monoclinic HfO2 (P21/c), W on Hf's site, charge 0, spin 1, about C1 symmetry, nucleus: Hf with 7 O at 2.04 to 2.25 Å, 3.4 Å from the atom with the most spin by PBEsol on HSE06 geometries => net spin on the atom (in its Voronoi cell) 0.009 electrons
Cu(111) (clean surface), reaction HfCl4 → HfCl3* + Cl* at a full inhibitor layer of ethanol (bound by EtOH → C2H5O* + ½ H2; 4.7 per nm²), surface cell area 1.48 nm² by rev-vdW-DF2//r2SCAN+rVV10 (remark: not checked against measurements; includes a rearrangement of the surface; the inhibitors move aside, over an unknown barrier) => reaction energy (from the separated reactants to the adsorbed products) -2.32 eV
gas-phase dissociative ionization e⁻ + Mo(cod)(CO)3 → Mo(cod)(CO)2 + CO⁺ + 2 e⁻, cod: 1,5-cyclooctadiene by PBE0-D3(BJ)//ωB97X-D3(BJ) (remark: not checked against measurements) => thermochemical threshold energy at 0 K 16.03 eV
rutile SnO₂ (#136), tin-site vacancy, charge -1, spin 1/2, about C1 symmetry, nucleus: Sn with 6 O at 2.04 to 2.09 Å, 4.13 Å from the atom with the most spin by DFT-HSE06 (remark: the state is in doubt; the isotropic part lacks core polarization) => principal ¹¹⁹Sn hyperfine value (smallest in size) 16.5 MHz, principal ¹¹⁹Sn hyperfine value (middle in size) 21.0 MHz, principal ¹¹⁹Sn hyperfine value (largest in size) 21.6 MHz
Al₃Sc (#221), freestanding 0.43-nm-thick (110)-oriented thin film, 3 atomic planes, both outermost planes Al, [001] transport at 300 K by RPBE on rescaled r2SCAN geometries (remark: not checked against measurements; functionals differ widely on its moments) => ballistic conductance per width 4.54 G₀/nm, ballistic conductance per cross-sectional area 0.803 ×10¹⁵ S/m², ratio to the bulk's ballistic conductance per area 1.40, ratio to the bulk's conductivity (at the same constant relaxation time) 1.09, share of the ballistic conductance in the better-conducting spin channel 51 %
a-Si₃N₄ with 4.3 F/nm² and 4.3 NH/nm², tricarbonyl(trimethylenemethane)ruthenium adsorbed, surface cell area 1.16 nm² by r2SCAN+rVV10 (remark: one patch of a glass that a learned potential made; the slab has a lower form) => change in the cell's dipole moment on adsorption (positive if its positive end points outward) -0.02 e Å, zero-point correction to the adsorption energy 0.02 eV, harmonic entropy of adsorption (250 °C, 1 bar) -175 J/(mol K)
hydroxylated hexagonal La2O3(0001), with 10.0 OH per nm², reaction O-H* + AlMe2Cl → O-AlMeCl* + CH4 (first ligand exchange), 1.20 nm² cell by transition-state theory on rev-vdW-DF2//r2SCAN+rVV10 (remark: r2SCAN+rVV10 missed its lab check on barriers; a higher saddle may lie on the way; a lower path may exist) => log10 of the rate constant of crossing the barrier in s⁻¹ (from the adsorbed state, 100 °C) 0.7, log10 of the rate constant of crossing the barrier in s⁻¹ (from the adsorbed state, 200 °C) 3.1, log10 of the rate constant of crossing the barrier in s⁻¹ (from the adsorbed state, 300 °C) 4.7, log10 of the rate constant of crossing the barrier in s⁻¹ (from the adsorbed state, 400 °C) 5.8
Pb₂ZrTiO₆ (#160), sodium-on-zirconium substitution by DD-RSH-CAM (remark: this charge state isn't settled) => distance from the Na atom to its nearest neighbour, O (charge +2) 2.19 Å, displacement of the Na atom from the lattice site (charge +2) 0.16 Å, distance from the Na atom to its nearest neighbour, O (charge +1) 2.21 Å, displacement of the Na atom from the lattice site (charge +1) 0.10 Å, distance from the Na atom to its nearest neighbour, O (charge 0) 2.11 Å, displacement of the Na atom from the lattice site (charge 0) 0.25 Å
interstitial H in amorphous Ga-Zn oxide (Ga:Zn = 1:1), mean over sites by DFT-HSE06 (remark: a learned potential made the glass; not checked against measurements; leaves out levels buried in the valence band, so may be too shallow; some of its traps are shallow in r2SCAN, and may ionise in a larger cell) => filled Kohn-Sham defect level relative to the conduction band minimum (charge -1, as a hydroxyl beside two trapped electrons) -1.65 eV
4H-SiC, ruthenium-on-carbon substitution, Wyckoff 2a site, 4-fold coordinated by Si, mean neighbour distance 1.89 Å by DFT-HSE06 => highest stable charge 2 e
gas-phase reaction HfCl3(NHiPr) → HfHCl3 + HN=CMe2 by ωB97M(2)//PBE0-D3(BJ) (remark: not checked against measurements; the saddle lies below the separated products) => activation enthalpy at 298 K (one step) 153.2 kJ/mol
Pd₂Al₃ (#164), randomly distributed Pd_Al substitutional defects, 6.0 defects per 100 lattice sites, i.e. 10% of the Al sublattice by DFT-PBEsol => density of states at the Fermi level 0.32 states/(eV atom)